Simulation summary

PBEsol (partly with r²SCAN force constants) + T-matrix and Boltzmann transport gives an Al dopant on a Zr site in baddeleyite (zirconium dioxide) (charge state -1, free-carrier scattering neglected, defect concentration 1 × 10²⁰ cm⁻³, T = 300 K, RTA) (remark: the same calculation in r2SCAN missed its lab check on dopants that give free carriers; the defect's scattering is probably a little low; the host's anharmonic force constants fit less well than usual) a phonon frequency f_50 at 50% of the accumulated κph of 2.7 THz and a phonon MFP at 50% thermal conductivity accumulation of 26 nm.